Simulation summary

formula  space group  system  theory  remark  specific surface energy [J m⁻²]  lab value
orthorhombic ordered TiTa0.5Nb0.5O4  Immm, #71  (001) face, 10.1 Å thick layer  PBEsol  -  0.6  -
tetragonal TaVW4 intermetallic  P4/mmm, #123  (110) face, 8.9 Å thick layer  r2SCAN+SOC  doubtful: it includes the strain energy of another functional's geometry  3.3  -
Zn4SSe3  Cm  (010) surface, 7.9 Å film  r2SCAN  -  0.4  -
cubic Co (cobalt metal)  Fm-3m, #225  (111) face, 14.0 Å thick layer  PET-OMat-S (machine-learned potential)  -  2.1  Co (Fm-3m): mean surface energy 2.282 J/m² (high temperature, near melting point)
tetragonal barium magnesium silicide (BaMg2Si2)  I4/mmm, #139  (100) face, 13.8 Å thick layer  r2SCAN+SOC  -  1.0  -
tetragonal scandium zirconium germanide (ScZrGe)  P4/nmm, #129  (001) face, 7.5 Å thick layer  PET-OMAD-S (machine-learned potential)  -  0.9  -
MoSi2-type Au2Al  -  (100) face, 11.7 Å thick layer  WC  doubtful: it includes the strain energy of another functional's geometry  1.4  -
tetragonal Ti3TaRu4 intermetallic  P4/mmm, #123  (110) face, 4.3 Å thick layer  HSE06  doubtful: it includes the strain energy of another functional's geometry  2.7  -
orthorhombic La3Pd intermetallic  Pnma, #62  (100) face, 10.8 Å thick layer  HISS  doubtful: it includes the strain energy of another functional's geometry  0.9  -
orthorhombic IrAl3 intermetallic  Pnma, #62  (110) face, 7.8 Å thick layer  sX-LDA  doubtful: it includes the strain energy of another functional's geometry  1.6  -
hexagonal titanium cobalt germanide (TiCoGe)  P6_3mc, #186  (10-10) face, 10.3 Å thick layer  LDA  doubtful: it includes the strain energy of another functional's geometry  2.8  -
trigonal Pt7Pd2 intermetallic  P-31m, #162  (0001) face, 6.8 Å thick layer  HISS  doubtful: it includes the strain energy of another functional's geometry  1.6  -
cubic HfTiMoNi intermetallic  F-43m, #216  (110) face, 4.4 Å thick layer  HSE06  doubtful: it includes the strain energy of another functional's geometry  2.1  -
tetragonal strontium iridium gallium germanide (SrIr4Ga2Ge4)  I-42m, #121  (001) face, 13.4 Å thick layer  r2SCAN+SOC  doubtful: it includes the strain energy of another functional's geometry  1.7  -
Mg4La2PtAg  Amm2  (010) surface, 11.0 Å film  PBEsol  -  1.0  -
tetragonal CsIF  I4/mmm, #139  (110) face, 6.2 Å thick layer  PBEsol  -  0.1  -